First-principles data

* MgZrAu in P4/nmm: EAM (force field) bulk modulus B0 72 GPa
* Lu4ZrSn3O14 in R-3m: PBEsol formation energy per atom -2.85 eV atom⁻¹
* C12H11Cl3CoN6 in P-1, No. 2: r²SCAN+D3(BJ) net magnetic moment μ 0.09 μB/atom
* Hf2WS2Se4 in P3m1, No. 156: r²SCAN+D3(BJ) theoretical density 7.384 g/cm^3, average nearest-neighbour interatomic distance 2.586 Å, cell length a 3.478 Å, unit-cell parameter c 19.77 Å, mean Hf-site bond distance (CN = 6) 2.634 Å
* Cr3Si-type Mo3Sn: v2-sregTM electronic density of states near the Fermi level (within about 0.2 eV) 0.576 states/eV per atom
* Pb4H6Cl10Si4 in P-1, No. 2, -2.4% [100] uniaxial strain: r²SCAN+D3(BJ) (remark: doubtful) reciprocal of the direction-averaged inverse hole effective mass 5.195 mₑ
* Ga2S3 in I41md: mTASK reciprocal of the direction-averaged inverse hole effective mass 0.768 mₑ
* CdZnS2 in P-4m2, No. 115, (110) in-plane biaxial strain of -0.8%: HSE06@PBE calculated electronic band gap 2.49 eV
* Tl2NbO3F in I4mm: PBEsol (remark: doubtful) average electron effective mass 0.44 mₑ
* NaCaP in F-43m, No. 216: PBEsol bulk modulus B0 40 GPa
* Cu5CoPd3Pt in Pmm2, No. 25: vdW-DF2 net magnetic moment μ 0.20 μB/atom
* C14H8ClNO2 in P212121, No. 19, 4.5 GPa: DSH calculated minimum direct energy gap 3.443 eV
* Fe2Ga2O5 in P-3m1, No. 164, spin-restricted: r²SCAN-L electronic density of states near the Fermi level (within about 0.4 eV) 0.950 states/eV per atom
* cubic CsMnCl3, (001) in-plane biaxial strain of -3%: LDA net magnetic moment μ 0.00 μB/atom
* CrVZrN3 in P3m1, No. 156, (0001) in-plane biaxial strain of +1.5%: PBEsol average volume per atom 9.7 Å3/atom
* Fe2Co2Cu5Au3 in Cm, -1% biaxial strain in the (001) plane: r2SCAN average volume per atom 13.1 Å3/atom
* BaBi2O6 in C2/c, No. 15: SevenNet-0 (machine-learned potential) average volume per atom 18.0 Å3/atom
* Be2GeSiAs4 in Ama2, No. 40: HSE06 total-energy difference E − E(ordered I-4) 36.58 meV per atom
* Hf3ZrFe4 in I4/mmm, I4/mmm order with 50% unlike pairs: r2SCAN average volume per atom 15.3 Å3/atom
* Mn3Al2Sn in Cmmm: PBEsol theoretical density 6.725 g/cm^3, average nearest-neighbour interatomic distance 2.610 Å, cell length a 3.907 Å, b 11.70 Å, unit-cell parameter c 3.646 Å, mean Sn-site bond distance (CN = 12) 2.731 Å
* CrMoP2 in P-6m2, P-6m2 order with 12% unlike pairs: vdW-DF-cx electronic density of states near the Fermi level (within about 0.4 eV) 0.547 states/eV per atom
* OsHBr2Cl4 in C2/m, No. 12, (100) in-plane biaxial strain of -2%: CHGNet 0.3.0+D3(BJ) (machine-learned potential) average volume per atom 23.7 Å3/atom
* Ag3BiSe4 in Amm2, No. 38: r2SCAN theoretical density 6.737 g/cm^3, average nearest-neighbour interatomic distance 2.638 Å
* Nb3Ru2Mo2 in R-3m, No. 166: PET-OMat-S (machine-learned potential) average volume per atom 16.2 Å3/atom